DFT results

| crystal | symmetry | system | method | result |
|---|---|---|---|---|
| BaSc₂O₄ | Cmcm, no. 63 | N_O center (next to 3 Sc), 1 out of 24 | r2SCAN+D3(BJ)-ATM | net μ_spin per cell 1 μB; maximum local spin moment 0.695 μB |
| Sc₄BBr₃Cl₂(010) | C2/m, no. 12 | 7.2 Å thick layer | DFT (PBEsol) | D(E) averaged from about 0.2 eV below to about 0.2 eV above EF 0.601 states/eV per atom |
| Hf₂AlB₆ | P6/mmm, no. 191 | - | hybrid DFT (HSE06) | calculated bandgap 0.00 eV |
| InAl₃P₃As | R3m, no. 160 | V_P× center (next to 1 Al and 3 In), calculated in a cell of 32 atoms | DFT (PBEsol) | calculated largest spacing between adjacent energy levels near the Fermi level 0.389 eV; calculated ε(lowest unoccupied) − ε(highest occupied) 0.000 eV |